We ran r²SCAN on cubic FeTaP in F-43m and found that its average sound velocity vm is 3.75 km s⁻¹, its highest acoustic velocity v_max over all propagation directions is 6.11 km s⁻¹, its lowest elastic wave velocity along any direction is 3.35 km s⁻¹, its Zac (polycrystalline) is 64.4 MRayl and its κ_min (Cahill, 300 K) is 1.05 W m-1 K-1. When cubic Hf3GdH8 in Pm-3m is calculated with r²SCAN, the heat of formation is -0.6 eV/atom. When KCd3Cl7·4H2O in P21/m is calculated with HSE, the theoretical band gap is 5.0 eV. We ran r²SCAN on LiAgB2 in R3m and found that its ω_log (r2SCAN) is 43.1 meV, its λL (clean limit, r2SCAN) is 49 nm, its coherence length ξ of the defect-free superconductor calculated with the r2SCAN functional is 27 nm, its relative spread of the superconducting gap Δk across the Fermi surface in r2SCAN is 182 % and its λ⟨ω²⟩ (r2SCAN) is 2823 meV². We ran r²SCAN on cubic BiTa7 in Pm-3 and found that its heat of formation is 0.1 eV/atom. When BaPbI in P4/nmm is calculated with r²SCAN+rVV10, from the optical spectrum, the Drude plasma energy ħω_p is 4.63 eV. When cubic Ga12NiLu4 in Im-3m is calculated with r²SCAN, the theoretical density is 8.97 g/cm3, the signed distance to the hull of all other phases (positive above) is -6 meV/atom, the E_coh per atom is 3.84 eV/atom and the N(EF) is 0.16 per eV per atom. When monoclinic SnCdSiO5 in C2/c is calculated with HSE, the heat of formation is -2.0 eV/atom.